DFT results

Task: estimate the a fit to the RPA's screening (on r²SCAN's bands) result for Na2HgO2 (I4/mmm).
Answer: range-separation parameter 1.27 Å⁻¹

Task: estimate the r²SCAN+rVV10 result for a (1 0 2)-oriented surface of CuHg2AlTe4 (I-4).
Answer: surface formation energy 0.40 J/m2

Task: estimate the r²SCAN result for LaPtGa (Pnma).
Answer: ΔEf -1.12 eV per atom

Q: What does r²SCAN give for Mg3Rh2Al (Fd-3m)?
A: The magnetization M is 0.00 μ_B/atom.

Task: estimate the PBEsol result for a (2 1 1)-oriented surface of Na3Ir4Ge4 (I-43m).
Answer: surface formation energy 1.22 J/m2

Q: What does PBEsol give for Fe8Al2Si (C2/m)?
A: The ΔEf is -0.23 eV per atom.

Q: What does r²SCAN give for TaRh4Zn3 (P4/mmm)?
A: The G-modulus is 91 GPa and the elastic modulus is 240 GPa.

Q: What does r²SCAN give for magnesium in an interstitial position (Mg_{i}) in Sr6Cu3N5 (P42mc) (remark: with one Cu atom pushed out of its site, with the framework broken)?
A: The E_bind (single Mg interstitial) is -1.95 eV.